Computed values

- intermediate in the aqueous cleavage of the Si-B bond of SiH2(OH)-BH3⁻ (a cluster model of boron-doped silicon) by HF with H3O⁺, 3 further explicit waters, etchant at 1 mol/L, its parts already together, direct path with no adduct; at this point: with the bond whole: B3LYP-D4/C-PCM Si-B distance (bond to the leaving group) 2.220 Å